## bare (0001) face of ruthenium, Hf(NO3)4 adsorbed on a full inhibitor layer of acetic acid (bound by AcOH → C2H3O2* + ½ H2; 7.6 per nm²), slab cell with a surface area of 1.57 nm²
optB88-vdW//r2SCAN+rVV10 results
remark: not checked against measurements; the adsorbed precursor is ionized, so this holds only at about one per cell
energy of molecular adsorption, with negative values meaning bound: -1.07 eV

## gas-phase ion-pair formation e⁻ + Mn(MeCp)(CO) → Mn(MeCp)⁻ + CO⁺ + e⁻
B2GP-PLYP-D3(BJ)//ωB97X-D3(BJ) results
remark: not checked against measurements; spin-contaminated
thermodynamic threshold energy at 0 K: 13.61 eV